DFT results

ScAl (#221), free-standing 0.95 nm thick (110) film, 4-atomic-layer-thick film by RPBE on rescaled r2SCAN geometries (remark: this method missed its lab check on elements' work functions) => work function 3.34 eV
Ti (P63/mmc), free-standing 1.86 nm thick (0001) film, 8 atomic layers by PBEsol on rescaled r2SCAN geometries (remark: this method missed its lab check on elements' work functions) => work function 4.51 eV